First-principles data

10^16.9 cm⁻³ P-doped ZnTe from growth at 400 °C and anion share 0.3 / VASP (PBEsol with hybrid band edges) / log₁₀(p/cm⁻³): 16.87 / log10 of the number of compensating elementary charges per cm³: 12.16
4H polytype of SiC containing 10^19.95 Al dopant atoms/cm³ after growth at 1200 °C in a 10^−1 bar hydrogen ambient with anion share 1 / VASP (PBEsol) (remark: hydrogen from H2 or its compound with the anion, whichever gives it the lower chemical potential) / log₁₀(p/cm⁻³): 19.32 / log10 of the number of compensating elementary charges per cm³: 15.16 / chemical potential excess over saturation: 0.274 eV
GaAs–40% GaP solid solution with 10^17.15 cm⁻³ Be doping, grown at 600 °C (anion share 0.4) / HSE (33% exact exchange) defect energies in mass action / log₁₀(p/cm⁻³): 17.12 / chemical potential excess over saturation: -0.586 eV
10^20.4 cm⁻³ Tl-doped SnSe from growth at 200 °C and anion share 1 / our DFT code (r2SCAN) / log₁₀(p/cm⁻³): 20.40 / log₁₀ solid solubility (cm⁻³): 20.13